Computed values

Calculations on a surface Pt atom (bonded to 9 Pt, and to Cl of the adsorbate; level with the adsorbate-free surface's top heavy atom; one of 4 alike) beside the adsorbed product of the step BCl3 → BCl2* + Cl* on bare (111)-oriented platinum surface (surface coverage 0.94 nm⁻²) with RPBE ΔSCF on r2SCAN+rVV10 geometries (remark: its lab check passed, but had no case like this; the program warned about the relaxation's electronic state; the product may have lower forms) yield a binding energy of the Pt 4f7/2 photoemission line (zero at the Fermi level, calibrated using one measured line) of 70.98 eV and a Pt 4f7/2 binding energy shift relative to the substrate peak of -0.08 eV.